PET-OMat-S (machine-learned potential) run on RuNiCu (space group Fmm2) finished: volume = 12.5 Å³/atom